Calculated properties

At the DFT (r2SCAN) level, a neutral Ti-on-Zr antisite defect (Ti_Zr) (site 2 of 2) in ordered Zr0.5Ti0.5N (No. 164) (48-atom cell) shows a mean outward relaxation of the nearest neighbours around the defect of -0.060 angstrom and a largest displacement of a host atom of 0.062 angstrom.

According to DFT-PBEsol, Nb at the vanadium position (Nb_V) in Zr2V3Cr (No. 166) (1 in 12) has a substitution energy E_sub of 0.09 eV.